DFT-PBEsol predicts that CsKLi4LaAcAs4 in #8 has a mean distance from K to its 12 nearest neighbours of 3.629 Å and a mean distance from Cs to its 12 nearest neighbours of 3.643 Å.